Calculated properties

LDA predicts that BN (F-43m) (-2% biaxial strain in the (111) plane) has a direction-averaged hole mass mh (harmonic mean) of 0.534 m_0, an elastic strain energy of 17.87 meV atom⁻¹ and a mean biaxial stress (tension positive) of -24.43 GPa.
LDA gives rock-salt strontium sulfide (#225) a direction-averaged hole mass mh (harmonic mean) of 0.481 m_0, an isotropic shear modulus μ (Hill approximation) of 37.09 GPa, an E_Hill of 91.90 GPa, an elastic constant C11 of 137.8 GPa and an elastic constant C12 of 19.05 GPa.
SCAN predicts that GaBP2 (P3m1) (+3.6% biaxial strain in the (0001) plane, other dimensions held) has a direction-averaged hole mass mh (harmonic mean) of 0.302 m_0, an elastic strain energy of 32.34 meV atom⁻¹ and a mean biaxial stress (tension positive) of 8.439 GPa.
PBEsol gives zinc silicon nitride (#166) a direction-averaged hole mass mh (harmonic mean) of 0.666 m_0, an isotropic shear modulus μ (Hill approximation) of 126.9 GPa, an E_Hill of 326.1 GPa, an elastic constant C11 of 547.8 GPa and an elastic constant C12 of 133.6 GPa.
r2SCAN gives indium(I) chloride (#225) a direction-averaged hole mass mh (harmonic mean) of 0.344 m_0.
MS2 gives aluminum arsenide (ε_biax = -2% in the (111) plane) a direction-averaged hole mass mh (harmonic mean) of 0.294 m_0, an elastic strain energy of 10.45 meV atom⁻¹ and a mean biaxial stress (tension positive) of -3.681 GPa.
PW91 gives cubic perovskite cesium cadmium fluoride (remark: doubtful) a direction-averaged hole mass mh (harmonic mean) of 0.994 m_0.
PBE+D4 predicts that cubic boron arsenide has a direction-averaged hole mass mh (harmonic mean) of 0.236 m_0.
r2SCAN+D4 predicts that ordered In₀.₅Al₀.₅P₀.₅As₀.₅ (#25) (ε_biax = -1% in the (001) plane) has a direction-averaged hole mass mh (harmonic mean) of 0.232 m_0, an elastic strain energy of 1.667 meV atom⁻¹ and a mean biaxial stress (tension positive) of -1.112 GPa.
r2SCAN predicts that Al₄P₃N (#160) has a direction-averaged hole mass mh (harmonic mean) of 0.409 m_0.
When unstrained CdTe (F-43m) is measured, the hole mass is 0.72 m_e. GLLB-SC predicts that zinc-blende CdTe (F-43m) (+0.5% biaxial strain in the (001) plane) has a direction-averaged hole mass mh (harmonic mean) of 0.197 m_0.
PBE+D3 predicts that Ga2AlP3 (P3m1) has a direction-averaged hole mass mh (harmonic mean) of 0.238 m_0.